First-principles data

Calculations on a free-standing 0.42 nm thick (01-12) film of Al3Pt2 (space group P-3m1) (number of atomic layers: 6, T: 300 K, transport axis: [01-1-1]) with RPBE on rescaled r²SCAN geometries (remark: not checked against measurements) yield a ballistic conductance per width of 2.66 G₀/nm, a ballistic conductance per cross-sectional area of 0.482 ×10¹⁵ S/m², a ratio to the bulk's ballistic conductance per area of 1.11 and a ratio to the bulk's conductivity (at the same constant relaxation time) of 0.601. With PBEsol + non-self-consistent spin-orbit coupling on rescaled r²SCAN geometries, we obtain for a free-standing 0.39 nm thick (001) film of NW2 (space group I41/amd) (thickness 6 atomic layers, W-terminated on both sides and cleaved 0.14 Å above the next N plane, T = 300 K, transport along the more conducting of the in-plane <100> axes) (remark: not checked against measurements) a ballistic conductance per width of 4.29 G₀/nm, a ballistic conductance per cross-sectional area of 0.849 ×10¹⁵ S/m², a ratio to the bulk's ballistic conductance per area of 0.955 and a ratio to the bulk's conductivity (at the same constant relaxation time) of 1.31. Calculations on a free-standing 1.14 nm thick (10-10) film of Al3Cu2 (space group P-3m1) (10 atomic layers, Al-terminated on both sides, T = 300 K, transport along [1-210]) with RPBE on rescaled r²SCAN geometries (remark: not checked against measurements) yield a ballistic conductance per width of 8.89 G₀/nm, a ballistic conductance per cross-sectional area of 0.595 ×10¹⁵ S/m², a ratio to the bulk's ballistic conductance per area of 0.979 and a ratio to the bulk's conductivity (at the same constant relaxation time) of 0.824. With DFT (r2SCAN), we obtain for a free-standing 1.04 nm thick (111) film of Al2Au (space group Fm-3m) (atomic layers: 9, termination: Al on Au (both faces), unrelaxed first interlayer spacing: 0.87 Å, temperature: 300 K, current direction: [10-1]) (remark: not checked against measurements) a ballistic conductance per width (Fermi level shifted by -0.2 eV) of 9.46 G₀/nm, a ballistic conductance per width (Fermi level shifted by -0.1 eV) of 8.80 G₀/nm, a ballistic conductance per width (Fermi level shifted by +0.1 eV) of 9.11 G₀/nm and a ballistic conductance per width (Fermi level shifted by +0.2 eV) of 7.35 G₀/nm. With PBEsol on rescaled r²SCAN geometries, we obtain for a free-standing 0.93 nm thick (010) film of RhSi (space group Pnma) (number of atomic layers: 6, T: 300 K, transport axis: [100]) (remark: not checked against measurements) a ballistic conductance per width of 3.11 G₀/nm, a ballistic conductance per cross-sectional area of 0.261 ×10¹⁵ S/m², a ratio to the bulk's ballistic conductance per area of 2.18 and a ratio to the bulk's conductivity (at the same constant relaxation time) of 3.71. Calculations on a free-standing 1.32 nm thick (110) film of Al3Os2 (space group I4/mmm) (number of atomic layers: 6, T: 300 K, transport axis: [1-10]) with RPBE on rescaled r²SCAN geometries (remark: not checked against measurements) yield a ballistic conductance per width (Fermi level shifted by -0.2 eV) of 11.5 G₀/nm, a ballistic conductance per width (Fermi level shifted by -0.1 eV) of 11.0 G₀/nm, a ballistic conductance per width (Fermi level shifted by +0.1 eV) of 7.54 G₀/nm and a ballistic conductance per width (Fermi level shifted by +0.2 eV) of 6.11 G₀/nm. With PBEsol on rescaled r²SCAN geometries, we obtain for a free-standing 0.71 nm thick (111) film of Ag (space group Fm-3m) (3 atomic planes, ordered array of 6.9 F adatoms per nm² on the upper surface, at 300 K, current flow in the [10-1] direction) (remark: not checked against measurements) a ballistic conductance per width of 5.55 G₀/nm, a ballistic conductance per cross-sectional area of 0.612 ×10¹⁵ S/m², a ratio to the bulk's ballistic conductance per area of 0.662, a ratio to the bulk's conductivity (at the same constant relaxation time) of 0.486 and a ratio to the clean film's ballistic conductance (along the same crystal direction) of 0.620. With DFT (r2SCAN), we obtain for a free-standing 1.14 nm thick (100) film of Rh (space group Fm-3m) (6 atomic planes, ordered array of 6.9 Cl adatoms per nm² on the upper surface, at 300 K, current flow in the [001] direction) (remark: not checked against measurements; magnetic here, unlike the bulk, perhaps spuriously; functionals differ widely on its moments) a ballistic conductance per width (Fermi level shifted by -0.2 eV) of 21.2 G₀/nm, a ballistic conductance per width (Fermi level shifted by -0.1 eV) of 21.1 G₀/nm, a ballistic conductance per width (Fermi level shifted by +0.1 eV) of 21.7 G₀/nm and a ballistic conductance per width (Fermi level shifted by +0.2 eV) of 21.2 G₀/nm. With RPBE on rescaled r²SCAN geometries, we obtain for a free-standing 1.1 nm thick (111) film of OsSi (space group Pm-3m) (13 atomic layers, both faces Si-terminated, 300 K, current along [1-21]) (remark: not checked against measurements) a ballistic conductance per width (Fermi level shifted by -0.2 eV) of 9.21 G₀/nm, a ballistic conductance per width (Fermi level shifted by -0.1 eV) of 9.66 G₀/nm, a ballistic conductance per width (Fermi level shifted by +0.1 eV) of 7.02 G₀/nm and a ballistic conductance per width (Fermi level shifted by +0.2 eV) of 5.99 G₀/nm. Calculations on a free-standing 0.83 nm thick (101) film of Al3Zr (space group I4/mmm) (D0₂₃ structure, symmetric Al-terminated slab of 17 layers, cut 0.49 Å above the next Al atomic plane, T = 300 K, transport direction [010]) with DFT (r2SCAN) (remark: not checked against measurements) yield a ballistic conductance per width of 3.92 G₀/nm, a ballistic conductance per cross-sectional area of 0.367 ×10¹⁵ S/m², a ratio to the bulk's ballistic conductance per area of 0.843 and a ratio to the bulk's conductivity (at the same constant relaxation time) of 0.401. With DFT (r2SCAN), we obtain for a free-standing 0.44 nm thick (10-10) film of NTa2 (space group P-3m1) (5-layer slab, Ta-terminated on both sides, outermost Ta–Ta interlayer spacing 0.89 Å before relaxation, transport along [1-210] at 300 K) (remark: not checked against measurements) a ballistic conductance per width (Fermi level shifted by -0.2 eV) of 8.36 G₀/nm, a ballistic conductance per width (Fermi level shifted by -0.1 eV) of 7.64 G₀/nm, a ballistic conductance per width (Fermi level shifted by +0.1 eV) of 6.08 G₀/nm and a ballistic conductance per width (Fermi level shifted by +0.2 eV) of 5.07 G₀/nm. With DFT (r2SCAN), we obtain for a free-standing 1.12 nm thick (101) film of Al2Cu (space group I4/mcm) (conduction along [010] at 300 K, slab of 18 atomic layers cleaved to leave Al 0.34 Å above the underlying Cu plane on each face, ordered array of 4.3 F adatoms per nm² on the upper face) (remark: not checked against measurements) a ballistic conductance per width of 7.02 G₀/nm, a ballistic conductance per cross-sectional area of 0.484 ×10¹⁵ S/m², a ratio to the bulk's ballistic conductance per area of 0.521 and a ratio to the bulk's conductivity (at the same constant relaxation time) of 0.316.